Simulation summary

MgZnSe₂ in P4̄m2, #115 by r2SCAN+rVV10 -> density 4.25 g/cm³, energy above competing phases 30 meV/atom, cohesive energy 3.35 eV/atom